DFT results

CuNiAl4Ru4 (P4/m) was studied in GGA-PBEsol, where its N(E) within ~0.4 eV of E_F equals 0.718 states/eV per atom and its ΔH_mix relative to CuAl2Ru2 (P4/m) and NiAl2Ru2 (P4/m) equals -3.152 meV/atom.
Within GGA-PBEsol, MgRh2NiC (magnesium rhodium nickel carbide) (P4/mmm, No. 123) (remark: doubtful: the average over energy may be far from the value at the Fermi level itself, and can even change the other way) is found to have a N(E) within ~0.4 eV of E_F of 0.405 states/eV per atom.
Within HISS, neutral Zr_{Y} in Y2Zr2N3 (yttrium zirconium nitride) (P-1, No. 2) (35-site supercell) is found to have a N(E) within ~0.4 eV of E_F of 0.287 states/eV per atom.
Within BEEF-vdW, Ca8Cu3Ni intermetallic (Pm, No. 6) is found to have a N(E) within ~0.4 eV of E_F of 0.779 states/eV per atom.